Calculations on Bi(NMe2)3 adsorbed on bare Cu(111) (undissociated, 0.67 molecules/nm²) with r2SCAN+rVV10 (remark: partly dissociated, with a bond stretched by over 18%; at best metastable, as a reacted form is lower in r2SCAN+rVV10) yield a shortest Bi(adsorbate)-Cu(surface) bond length of 2.71 Å, a shortest N(adsorbate)-Cu(surface) bond length of 2.00 Å, a largest change in d(Bi–N) from the free to the adsorbed molecule of 0.388 Å and a largest change in d(C–N) from the free to the adsorbed molecule of 0.014 Å.